DFT results

- Ca5Ti4O13 in the Ruddlesden-Popper structure, stress-free, space group Cmc21: r²SCAN+rVV10 (remark: not checked against measurements) effective coordination number of Ti 6, largest displacement of Ti from its ideal site 0.12 Å, largest displacement of O from its ideal site 0.47 Å
- bare Cu2O(111), surface Cu atom (bonded to O and H, and to C of the adsorbate; 0.7 Å below the adsorbate-free surface's top heavy atom) beside reacted SiH2(NHtBu)2 (split into C8H21N2Si (on Cu and O) and OH (with O from the slab, with no bond to the surface)), coverage 0.81 per nm²: r²SCAN ΔSCF on r²SCAN+rVV10 geometries (remark: its lab check passed, but had no case like this; another termination may be more stable; the surface is metastable, as it has a lower form; includes a rearrangement of the slab; its calibration, in a metal, may not carry over; other products may be lower; less sure for a transition metal in a compound) core-level Cu 2p3/2 binding energy (from the vacuum level of the adsorbate-free surface, calibrated to one measured line) 937.63 eV
- reaction of H3PO4 with SiF3–OSiH3 (model compound for SiO2) that cleaves the Si–O linkage in aqueous solution, with 6 extra explicit water molecules and 1 M etchant, via an associative route: ωB97M-V/SMD//B3LYP-D4 (remark: this method missed its lab check) electronic energy of the third intermediate relative to the separated reactants (adduct) -61.5 kJ/mol, electronic energy of the fourth transition state relative to the separated reactants (Si-O breaks) -35.0 kJ/mol, electronic energy of the product complex relative to the separated reactants -44.9 kJ/mol
- HCOOH on (CH3)3CN/Mo(321) at a precoverage of 3.0 (CH3)3CN/nm², A = 1.67 nm²: optB88-vdW//rev-vdW-DF2 (remark: the same calculation in rev-vdW-DF2 missed its lab check on clean surfaces; the layer rearranges into a lower form than its reference; the search may have missed a lower arrangement of the layer; the clean surface's cell may differ in width) change in adsorption energy from the clean surface (positive if weaker) 0.29 eV
- beta-Si3N4 (P63/m), C on N's site next to a vacancy of N, on the N site with 3 Si neighbours at a mean 1.74 Å and the N site with 3 Si neighbours at a mean 1.74 Å, net spin 0 μB at charge -2 and 1 μB at charge -3: DD-r²SCAN (remark: the pair isn't bound at some charges; such values missed their lab check) emission width at 0 K (hole capture at charge -3) 0.62 eV
- cobalt metal (P63/mmc, #194), free-standing (0001) nanofilm (thickness 0.79 nm), 4 atomic layers thick, top surface covered by an ordered fluorine overlayer at 9.6 atoms nm⁻², T = 300 K, current ∥ [11-20], from atomic-sphere projections: PBEsol (remark: a lower magnetic state may have been missed) share of the ballistic conductance (on the adsorbed F) 1.3 %, share of the ballistic conductance (layer 1 from the top) 22.2 %, share of the ballistic conductance (layer 2 from the top) 25.7 %, share of the ballistic conductance (layer 3 from the top) 23.9 %, share of the ballistic conductance (layer 4 from the top) 26.9 %
- amorphous In-Ga-Zn oxide (In:Ga:Zn = 5:1:6), O atom (of a hydroxyl; neighbours Zn at 2.01 Å (which has 4 O), In at 2.21 Å (6 O), In at 2.22 Å (6 O); H at 0.984 Å; 0.98 Å from the defect) at interstitial H (charge +1; as a hydroxyl; nearest metals Zn at 2.4 Å, Ga at 2.5 Å, In at 2.7 Å, In at 2.7 Å and In at 3.0 Å): LAK with a full core hole on r²SCAN geometries (remark: such values missed their lab check; a learned potential made the glass; includes a lasting rearrangement of the glass) shift of the onset of the O K-edge absorption (relative to the same atom without the defect) 1.69 eV, shift of the centroid of the O K-edge absorption (relative to the same atom without the defect) 1.04 eV
- O dangling bond (backed by one Ge) with added H near the interface of GeO2 on Ge(001), in the amorphous GeO2, 5.0 Å away from interface 2: r2SCAN (remark: one site in one model; shallow levels aren't counted; a lower structure may be missing) stable charge across the gap of Ge 0.00 e
- Si(100)-(2×1):Br with one Br per dimer Si atom, recoil ejection of SiBr from the surface, single 17.36 eV recoil event, entire SiBr fragment knocked perpendicularly away from the surface, initially held by 3 Si–Si bonds with its Si atom 2.10 Å lower than the highest atom, lateral cell area 1.18 nm², 0 K: r²SCAN molecular dynamics rise of the SiBr (at 9.39 fs) 0.52 Å, rise of the SiBr (at 19.23 fs) 1.03 Å, rise of the SiBr (at 29.38 fs) 1.52 Å, rise of the SiBr (at 39.95 fs) 2.00 Å, rise of the SiBr (at 52.88 fs) 2.56 Å, rise of the SiBr (at 64.61 fs) 3.04 Å
- titanium monosilicide (Pnma, #62), vacancy-mediated Co diffusion, replacing titanium, paired with a titanium vacancy, with b < c < a: r2SCAN (remark: this method missed its lab check) activation energy of diffusion at a fixed vacancy concentration 2.83 eV
- hafnon (hafnium orthosilicate), B_Si-Si_Hf, charge 0, spin 1/2, about C1 symmetry, nucleus: Si with 5 O at 1.68 to 1.86 Å, part of the defect, 1.68 Å from the atom with the most spin: DD-PBE0 on HSE06 geometries (remark: a lower, rearranged state exists) net spin on the atom (in its Voronoi cell) -0.006 electrons
- ZnTe (F-43m) at 6.25% Sb occupancy of the Te site (1.1×10²¹ Sb atoms per cm³), periodic dopant array, charge state q = 0, cell fixed to the undoped r2SCAN+rVV10 lattice, no SOC: TASK on r²SCAN geometries (remark: not checked against measurements) Fermi level below the valence band edge (undoped host with as many holes in jellium) 0.257 eV